DFT results

Compound	System	Method	Remark	Result
amorphous indium-gallium oxide (2:1 In:Ga)	O atom (bonded to 3 In and 1 Ga; 3.76 Å from the defect) at an O vacancy (charge 0; the missing O was bonded to 4 In; nearest metals In at 1.9 Å, In at 2.1 Å, In at 2.2 Å, In at 2.6 Å and In at 3.6 Å)	DFT (r2SCAN)	such values missed their lab check; a learned potential made the glass; it may ionize in a larger cell	¹⁷O quadrupolar coupling constant C_Q -2.08 MHz; electric-field-gradient (EFG) asymmetry η 0.53
amorphous indium-zinc oxide (2:1 In:Zn)	O atom (neighbours In at 2.13 Å (which has 6 O), In at 2.18 Å (3 O), In at 2.22 Å (5 O), In at 2.32 Å (5 O); 2.04 Å from the defect) at an O vacancy holding one H (charge -1; as H on metal; the missing O was bonded to 3 In and 1 Zn; nearest metals In at 1.8 Å, In at 2.0 Å, Zn at 2.1 Å, In at 3.2 Å and In at 3.4 Å)	HSE06 on r2SCAN geometries	such values missed their lab check; a learned potential made the glass; it may ionize in a larger cell; metals trap two of the electrons, and in HSE06 such forms are almost never as stable as charge +1; includes a lasting rearrangement of the glass	¹⁷O quadrupolar coupling constant C_Q -3.15 MHz; electric-field-gradient (EFG) asymmetry η 0.32
Ga2O3 (amorphous)	O atom (bonded to 3 Ga; 3.67 Å from the defect) at interstitial H (charge -1; as a hydroxyl; nearest metals Ga at 2.4 Å, Ga at 2.7 Å, Ga at 2.8 Å, Ga at 2.9 Å and Ga at 3.1 Å)	HSE06 on r2SCAN geometries	such values missed their lab check; a learned potential made the glass; metals trap two of the electrons, and in HSE06 such forms are almost never as stable as charge +1	¹⁷O quadrupolar coupling constant C_Q 5.58 MHz
a-In–Ga–Zn–O with cation ratio In:Ga:Zn = 1:1:2	O atom (bonded to 2 In, 1 Ga and 1 Zn; to 2 In and 1 Ga without the defect; 2.70 Å from the defect) at an O vacancy holding two H (charge 0; as two H on metals; the missing O was bonded to 1 In and 3 Zn; nearest metals Zn at 1.8 Å, In at 2.1 Å, Zn at 2.1 Å, Zn at 2.6 Å and Zn at 3.5 Å)	HSE06 on r2SCAN geometries	such values missed their lab check; a learned potential made the glass	¹⁷O quadrupolar coupling constant C_Q 4.93 MHz
a-In–Ga–Zn–O with cation ratio In:Ga:Zn = 3:1:2	O atom (bonded to 1 In, 1 Ga and 1 Zn; 2.99 Å from the defect) at interstitial H (charge -1; as H on metal; nearest metals Ga at 1.6 Å, In at 2.2 Å, Zn at 3.2 Å, Zn at 3.3 Å and Zn at 3.3 Å)	DFT (r2SCAN)	such values missed their lab check; a learned potential made the glass; usually not the lowest form at this charge	¹⁷O quadrupolar coupling constant C_Q 3.85 MHz; electric-field-gradient (EFG) asymmetry η 0.75
amorphous In-Ga-Zn oxide (In:Ga:Zn = 2:2:1)	O atom (bonded to 2 In, 1 Ga and 1 Zn at 1.95 to 2.15 Å), defect-free, quenched sample 6	DFT (r2SCAN)	such values missed their lab check; a learned potential made the glass	¹⁷O quadrupolar coupling constant C_Q -1.99 MHz; electric-field-gradient (EFG) asymmetry η 0.37
low-density a-InGaZnO4 model with ρ = 5.53 g·cm⁻³	O atom (bonded to 1 In, 1 Ga and 1 Zn; 3.25 Å from the defect) at interstitial H (charge +1; as a hydroxyl; nearest metals Zn at 2.5 Å, Ga at 2.7 Å, In at 2.8 Å, Zn at 2.9 Å and Zn at 3.0 Å)	DFT (r2SCAN)	such values missed their lab check; a learned potential made the glass; the sign means little, as η is near 1	¹⁷O quadrupolar coupling constant C_Q -4.48 MHz; electric-field-gradient (EFG) asymmetry η 1
a-In–Ga–Zn–O with cation ratio In:Ga:Zn = 2:1:3	O atom (bonded to 1 In and 3 Zn; 3.40 Å from the defect) at interstitial H (charge -1; as a hydroxyl; nearest metals Zn at 2.3 Å, Zn at 2.4 Å, Zn at 2.5 Å, In at 2.5 Å and Zn at 2.7 Å)	HSE06 on r2SCAN geometries	such values missed their lab check; a learned potential made the glass; it may ionize in a larger cell; metals trap two of the electrons, and in HSE06 such forms are almost never as stable as charge +1; includes a lasting rearrangement of the glass	¹⁷O quadrupolar coupling constant C_Q 3.62 MHz
a-In–Ga–Zn–O with cation ratio In:Ga:Zn = 1:1:4	O atom (bonded to 2 Ga and 2 Zn at 1.84 to 2.24 Å), defect-free, quenched sample 1	HSE06 on r2SCAN geometries	such values missed their lab check; a learned potential made the glass	¹⁷O quadrupolar coupling constant C_Q 3.72 MHz
amorphous In-Ga-Zn oxide (In:Ga:Zn = 1:2:1)	O atom (bonded to 1 In, 1 Ga and 2 Zn at 1.88 to 2.35 Å), defect-free, quenched sample 3	HSE06 on r2SCAN geometries	such values missed their lab check; a learned potential made the glass	¹⁷O quadrupolar coupling constant C_Q 1.61 MHz
a-In–Ga–Zn–O with cation ratio In:Ga:Zn = 1:3:6	O atom (bonded to 1 In, 1 Ga and 1 Zn; 3.59 Å from the defect) at interstitial H (charge -1; as a hydroxyl; nearest metals Zn at 2.5 Å, Ga at 2.5 Å, In at 2.6 Å, Zn at 2.6 Å and Zn at 2.9 Å)	HSE06 on r2SCAN geometries	such values missed their lab check; a learned potential made the glass; metals trap two of the electrons, and in HSE06 such forms are almost never as stable as charge +1; includes a lasting rearrangement of the glass	¹⁷O quadrupolar coupling constant C_Q 4.52 MHz
a-In–Ga–Zn–O with cation ratio In:Ga:Zn = 4:2:3	O atom (bonded to 2 In, 1 Ga and 1 Zn; 2.72 Å from the defect) at an O vacancy holding one H (charge +1; as H on metal; the missing O was bonded to 3 In and 1 Zn; nearest metals In at 2.1 Å, In at 2.3 Å, Zn at 2.3 Å, In at 2.4 Å and Zn at 3.2 Å)	DFT (r2SCAN)	such values missed their lab check; a learned potential made the glass	¹⁷O quadrupolar coupling constant C_Q 2.11 MHz; electric-field-gradient (EFG) asymmetry η 0.41